Calculated properties

Formula  Symmetry  Method  ρ_calc [g/cm³]  Average nearest-neighbor distance [Å]  Unit cell dimension a [Å]  Lattice constant c [Å]  avg. NN distance at the V site (3 neighbors) [Å]
V₃NbTa₂C₃  P3m1  r²SCAN  9.575  2.090  3.013  14.20  2.046